| crystal | symmetry | system | functional | remark | result |
|---|---|---|---|---|---|
| Sc4BiTe3 | I4/mmm | lead substitutional on bismuth (PbBi), 1 of 4 replaced | DFT-LDA | - | density of states within about 0.4 eV of the Fermi level 0.691 states/eV per atom |
| In2Ga2Al3Sb7 | P1 | neutral Ga-on-In antisite (site 1 of 2), 28-atom cell, from the pure elements | MACE-MPA-0 (machine-learned potential) | - | defect formation energy -0.08 eV |
| TaPt | - | thin (110)-oriented layer, approximately 9 Å in thickness, {11-22}-oriented in the parent hexagonal frame, copper in place of the outermost platinum | GGA-PBEsol | - | work function 4.43 eV |
| α-BiSeO3Cl | - | - | mBEEF | doubtful: it includes the strain energy of another functional's geometry | energy of formation -1.14 eV per atom |